Simulation summary

hybrid DFT (HSE06) predicts that the (11-20) surface of Co3AgCu2 (P3m1) (5.1 Å film) (remark: doubtful: it includes the strain energy of another functional's geometry) has a surface energy of 1.25 J/m².

optPBE-vdW gives a neutral vanadium monovacancy in a sheet of VSe2 (36-atom cell, V-rich growth conditions) (remark: doubtful: it includes the strain energy of another functional's geometry) a formation energy of 4.44 eV.

r2SCAN+D3(BJ)-ATM gives a neutral In-on-Al antisite defect (site 1 of 3) in orthorhombic InGaAl3N5 (No. 44) (50-atom cell, chemical potentials of the pure elements) a formation energy of 3.30 eV.

hybrid DFT (HSE06) predicts that the (100) orthorhombic antiperovskite Ba3GeO surface (7.5 Å slab) has an ionization potential of 1.91 eV.

DFT-PBEsol predicts that rhombohedral Ti2ZrMoC4 (No. 160) has an elastic constant C33 of 503.7 GPa, an elastic constant C44 of 207.2 GPa, a Poisson's ratio (Hill average) of 0.220, a longitudinal speed of sound in a polycrystal of 9.108 km/s, a transverse speed of sound in a polycrystal of 5.459 km/s and an elastic Debye temperature of 818.2 K.

MS-PBEl predicts that a neutral Ge-on-Sn antisite defect (next to 3 S and 3 Se) in trigonal SnGeSSe3 (No. 156) (36-atom cell, chemical potentials of the pure elements) (remark: doubtful: it includes the strain energy of another functional's geometry) has a formation energy of 0.56 eV.

WC predicts that rhombohedral Rh4BiP3S4 (No. 146) has an onset of strong absorption (10 per μm) of 1.427 eV, a reflectance at 589 nm of 54.37 %, a refractive index at 589 nm of 5.428, an extinction coefficient at 589 nm of 2.502, a refractive index at 193 nm of 1.628 and an extinction coefficient at 193 nm of 1.941.

optB88-vdW gives Co replacing Pd (site 2 of 4) in tetragonal Pd9AgSn2 (No. 123) (1 out of 18) a density of states within about 0.4 eV of the Fermi level of 0.804 states/eV per atom, a spin polarisation near the Fermi level of -19.32 %, a net spin moment of the cell of 2.333 μB and a largest spin moment on one atom of 1.736 μB.

DFT-PBEsol gives hexagonal MgNi6Ge6 (No. 191) a volume of 13.1 Å³ per atom.

r2SCAN+D3(BJ) gives tetragonal ordered GaP0.2As0.8 (No. 119) a mean electron effective mass of 0.07 electron masses.

r2SCAN+rVV10 predicts that Ge replacing Sb in monoclinic Ba2LaSbO6 (No. 12) (1 out of 4) has a net spin moment of the cell of 1 μB and a largest spin moment on one atom of 0.213 μB.

DFT (r2SCAN) gives Lu replacing Sc (site 1 of 3) in monoclinic Sc5SiS5 (No. 12) (1 out of 20) a density of states within about 0.4 eV of the Fermi level of 0.219 states/eV per atom.